Computed values

BiSiS3 (R-3)
functional: a fit to the RPA's screening (on r2SCAN's bands)
inverse range of the screening: 1.21 Å⁻¹

SrCu2O2 (No. 141)
functional: r2SCAN
density: 5.61 g/cm³
cohesive energy: 4.58 eV/atom
experiment: density = 5.51 g/cm³ (single crystal, direct density measurement)

IrTeBr (No. 62)
functional: optB86b-vdW
density: 8.99 g/cm³

LiLu2NbO6 (No. 146)
functional: r2SCANh
net magnetic moment: 0.00 μB per atom

Ca3Co3Fe2O12 (No. 230), element: Co
functional: PBEsol+U+V
mean U by linear response: 7.36 eV
mean V to the ligands by linear response: 1.72 eV
d share of the valence-band top by PBEsol+U+V: 14 %

RbAuO (I4/mmm)
functional: r2SCAN+rVV10
shear modulus: 14 GPa
Young's modulus: 37 GPa

KLaTc2O6 (No. 155), transition: Néel
functional: PBE force theorem
Curie-Weiss temperature by the force theorem: -713 K
magnon bandwidth by the force theorem: 313 meV
magnon speed by the force theorem: 115.6 km/s

Rb3Mo2Br9 (No. 160)
functional: r2SCAN+rVV10
net magnetic moment: 0.00 μB per atom

SrMnCuAs2 (No. 119)
functional: r2SCAN
largest atomic moment: 3.80 μB
magnetisation: 0.45 T
size of the spin polarisation at Fermi level: 100 %
lead of parallel spins over the best other order: 80.7 meV per magnetic atom

Mn3CrF10 (No. 2)
functional: PBE
formation energy: -2.46 eV per atom

double perovskite Cs2BiInBr6
functional: HSE06
calculated least direct gap: 0.72 eV

LuNiP (P63/mmc)
functional: r2SCAN
net magnetic moment: 0.00 μB per atom

Al2B2P2O11 (Imm2)
functional: r2SCAN
electronic permittivity by r2SCAN: 1.79

BaCuSi2O6 (No. 123)
functional: r2SCAN
largest atomic moment: 0.67 μB
magnetisation: 0.00 T
lead of parallel spins over the best other order: -8 meV per magnetic atom

GeTe2 (I-42d)
functional: r2SCAN+rVV10
net magnetic moment: 0.00 μB per atom

KLaSiS4 (P21)
functional: r2SCAN
volume: 26.3 Å³ per atom

TiCl3 (No. 9)
functional: r2SCAN+U+rVV10
net magnetic moment: 0.00 μB per atom

Mn2NiZnC (P4/mmm)
functional: r2SCAN
volume: 11.9 Å³ per atom

La2MnGaO6 (No. 14)
functional: r2SCAN+U+rVV10
density: 6.96 g/cm³
energy above competing phases: 5 meV/atom

Ba2Pd2Sn (Fdd2)
functional: r2SCAN
formation energy: -0.76 eV per atom

Ba2SrWO6 (No. 148)
functional: r2SCAN
density: 6.73 g/cm³
energy above competing phases: -36 meV/atom
cohesive energy: 6.08 eV/atom

V3Ni20B6 (No. 225)
functional: r2SCAN
remark: the magnetic order is undecided
net magnetic moment: 0.05 μB per atom

KSrNbO4 (No. 2)
functional: r2SCAN
formation energy: -2.88 eV per atom

Y5Co4C8Cl2 (No. 38)
functional: PBE
calculated band gap: 0.00 eV